At the DFT-PBEsol level, CoAgCu in Imm2 shows a mean Fermi velocity of 2.220 10⁵ m/s, a spin polarisation near the Fermi level of -76.43 % and a largest spin moment on one atom of 1.578 μB. According to DFT-PBE, Mg2PdZn in P4/mmm (+0.5% [001] uniaxial strain) (remark: doubtful) has a mean Fermi velocity of 9.450 10⁵ m/s.